DFT results

Compound; Case; Theory; Remark; Infrared intensity (per cell, field normal to the surface) [km/mol]
α-cristobalite SiO2(101) with 4.9 single silanols per nm²; band of the Si-O stretch of OH bonded to Hf and Si (one mode per cell) at the reacting site after the step O-H* + HfI4 → O-HfI3* + HI, 1.6 nm² cell; HSE06-D3(BJ); "not checked against measurements; the product may have lower forms; less sure, as it couples to atoms that were held"; 40